## Li5CrO4 (P2/m)
r2SCAN+U results
minimum Li–O interatomic distance: 1.82 Å
minimum Cr–O interatomic distance: 2.03 Å